Crystal  Space group  System  Method  Remark  Result
clean Ge-terminated Si(001)-(2×1)  -  neutral Bi atom on Si's site, 2.36 nm² simulation cell  RPBE//r²SCAN+rVV10  r2SCAN+rVV10 missed its lab check; may include the trapping of the dopant's carrier; the reference's carrier lies at the surface, so it depends on that one's depth  segregation energy from layer 9 to layer 2, negative if favorable -0.97 eV; E_seg(9→3), inter-row site, negative = favourable -0.46 eV; E_seg(9→3), site below a dimer row, negative = favourable -0.25 eV; segregation energy from layer 9 to layer 4 (between dimer rows), negative if favorable -0.39 eV; segregation energy from layer 9 to layer 4 (beneath a dimer row), negative if favorable -0.22 eV; E_seg(9→6), negative = favourable -0.14 eV
amorphous Si2N2O with 1.7 NH2, 3.4 OH and 3.4 NH per nm²  -  etch step (*O)2Si(OH)2 + H2O(g) → (*O)Si(OH)3 + *OH (H2O breaking the Si-O back bond; once the site has reacted with 1 H2O), at the Si that starts bonded to O at 1.60, O at 1.63, O at 1.63 and O at 1.63 Å, whose 1.60 Å bond breaks, 1.18 nm² cell  rev-vdW-DF2//r²SCAN+rVV10  not checked against measurements; one patch of a glass that a learned potential made; one site of one small amorphous model; the surface is metastable, as it has a lower form  adsorption energy E_ads before reaction (negative = exothermic) -0.77 eV; energy change on forming the product from the separated reactants at the most favourable site identified -1.06 eV
amorphous SiO2 with a surface OH density of 4.1 nm⁻²  -  band of the O-H stretch of hydrogen-bonded OH bonded to Si (the lower in wavenumber of 2 such; one mode per cell) at the reacting site before the step O-H* + O-Si(nPr)Cl2* → (O)2Si(nPr)Cl* + HCl (earlier: Si(nPr)Cl3 binds at O-H and loses Cl as HCl), slab model with a cell area of 1.5 nm²  r²SCAN+rVV10  such values missed their lab check in r2SCAN+rVV10; one small patch, and a learned potential made the glass; rough for a hydrogen-bonded group  anharmonic vibrational frequency in the Morse approximation 3238 cm⁻¹
β-Si3N4 (10-10) facet functionalized with NH2 at 4.5/nm² and NH at 4.5/nm²  -  Cl atom (bonded to Al; accepting 2 H bonds from N) of intact adsorbed AlMe2Cl, adsorbate coverage of 0.76 per nm²  HSE06 ΔSCF on r²SCAN+rVV10 geometries  its lab check passed, but had no case like this  binding energy E_b of the chlorine 2p3/2 level with respect to the vacuum level of the surface without adsorbates (calibrated to one measured line) 203.14 eV
N on O's site in amorphous In-Ga oxide (In:Ga = 1:5)  -  at an O site originally bonded to Ga at 1.86 Å, Ga at 1.89 Å, In at 2.08 Å, Fermi level at the conduction band minimum, against ½N2 and ½O2  HISS  a learned potential made the glass; not checked against measurements, and a related check on crystals missed; a single hole may be bound too weakly; one site in one model  charged-state formation energy (q = 0) 4.66 eV
reaction chd* → cyclo[CH2CHCHCHCHCH]* + H* on Ru(0001) precovered with 3.1 Me-amd per nm²  -  1.59 nm² cell, Me-amd: N,N'-dimethylacetamidinate, chd: 1,3-cyclohexadiene  r²SCAN+rVV10//rev-vdW-DF2  the same calculation in rev-vdW-DF2 missed its lab check on clean surfaces' barriers  activation energy from the adsorbed reactant 0.18 eV
Ge-H cleavage reaction between F⁻(aq) and the Ge(GeH3)(SiH3)2-H cluster model of SiGe  -  3 additional explicit water molecules, 1 M etchant, direct pathway without adduct formation  PBE0-D3(BJ)/SMD//B3LYP-D4  this method missed its lab check; the change with temperature is unreliable; ωB97M-V's barriers for Ge and SiGe are far above those from measured etch rates  log10 of the Eyring rate constant per bond (s⁻¹) at 80 °C and 1 M etchant -15.4
ZrC  Fm-3m  F trapped at a vacancy of Zr, F next to 5 Zr and 2 C, host C displaced off the lattice sites  r²SCAN  -  smallest ħω of the three localized F modes in a rigid host lattice 31 meV; intermediate ħω of the three localized F modes in a rigid host lattice 32 meV; ħω_max of the three F modes (fixed host) 38 meV
uncovered (-111) face of HfO2 in the monoclinic phase  -  one impact of a neutral 25 eV F atom, incidence along the surface normal, impact parameter 0.80 Å with respect to O at 1.2 Å depth and 1.59 Å with respect to Hf at 1.2 Å depth, surface temperature 0 K, depth counted downward from the top host atom  r²SCAN molecular dynamics  one trajectory, not a mean  projectile depth in the 0.6 fs snapshot -2.46 Å; projectile depth in the 4.5 fs snapshot -1.83 Å; projectile depth in the 8.4 fs snapshot -1.20 Å; projectile depth in the 12.3 fs snapshot -0.57 Å; projectile depth in the 16.3 fs snapshot 0.06 Å; projectile depth in the 21.2 fs snapshot 0.66 Å
gaseous SnH(OMe)3  -  name: hydridotrimethoxotin  G0W0@ωB97X-D3(BJ)//ωB97X-D3(BJ)  -  IE of occupied level 1, numbered from the top with degenerate levels merged 10.5 eV
Ru(C2H5)Cl(CO)3* → RuCl(CO)3* + C2H5* on Al/Ru-terminated RuAl(110)  -  -  rev-vdW-DF2  this method missed its lab check; a ligand is bound by another atom than usual  activation energy from the adsorbed reactant 1.61 eV
niobium mononitride (NbN)  P-6m2, No. 187  nickel diffusing by the vacancy mechanism, occupying the N lattice site, associated with a missing N atom  r²SCAN  not checked against measurements; activation energies built on it missed their lab check  E_m in the (001) plane 2.81 eV; upper bound on the migration barrier for three-dimensional diffusion 5.54 eV; highest transition-state energy among the impurity hops, referenced to the ground-state impurity–vacancy complex 0.26 eV
rock-salt MgO:Ti with 2 Ti substituting for Mg and 2 Mg vacancies, 16 formula units  -  lowest-energy ordering found, zero-stress cell, space group C2/m, pseudocubic lattice parameters a ≤ b ≤ c, single domain at 0 K under fixed strain  r²SCAN+rVV10 with PBEsol's Born charges and ε∞  this method missed its lab check; r2SCAN+rVV10 misses the rise in permittivity seen in real (Be,Mg)O films  avg. static dielectric constant κ 15.0; static dielectric tensor component ε_aa 17.8; static ε_r along b 15.5; ε_c(0) 11.9
Au at the Mo(110)/Ru(0001) coincidence interface  -  energetically preferred site, coverage of one solute per 1.05 nm², surface cells matched 15:16, misorientation 24.7°, Ru in-plane strains 3% and 0.9%  r²SCAN  an idealized interface, with no sites tried inside the Ru  nearest Ru neighbor distance of the Au solute 2.60 Å; nearest Mo neighbor distance of the Au solute 2.68 Å; Bader charge on the Au solute atom -1.00 e; gold solute atomic volume from Voronoi analysis 16.6 Å3
amorphous gallium zinc oxide with an atomic Ga:Zn ratio of 5:1  -  O atom (of a hydroxyl; neighbours Ga at 1.87 Å (which has 5 O), Ga at 2.03 Å (4 O); H at 0.970 Å; 0.97 Å from the defect) at interstitial H (charge -1; as a hydroxyl; nearest metals Ga at 2.4 Å, Ga at 2.6 Å, Ga at 2.7 Å, Zn at 3.0 Å and Ga at 3.2 Å)  LAK ΔSCF on r²SCAN geometries  a learned potential made the glass; metals trap two of the electrons; without the cell's charged background, about 0.2 eV higher per unit of positive charge  O 1s core-level binding energy shift relative to the O average in the defect-free film 0.59 eV
unsupported 8-cation-layer Hf0.5Zr0.5O2 (110) slab cleaved from the monoclinic P21/c phase  -  Hf and Zr occupying alternate planes, O adatoms in a peroxide configuration, 3 per side per 38 Å² surface cell  r²SCAN+rVV10  not checked against measurements  mean bond length of peroxide O bound to 3 cations (at the face with the lower vacuum level) 2.26 Å; mean Bader charge of peroxide O bound to 3 cations (at the face with the lower vacuum level) -0.76 e